crystal  system  theory  remark  electron-impact total ionization cross section (TICS) at 70 eV [Å²]  electron-impact total ionization cross section (TICS) at 100 eV [Å²]  electron-impact total ionization cross section (TICS) at 200 eV [Å²]  electron-impact total ionization cross section (TICS) at 500 eV [Å²]  electron-impact total ionization cross section (TICS) at 1000 eV [Å²]
gaseous AlBrI2  name: bromodiiodoaluminium  binary-encounter-Bethe (BEB) theory on Hartree-Fock orbitals with an ωB97M-V threshold  not checked against measurements  16.3  14.9  10.8  5.90  3.48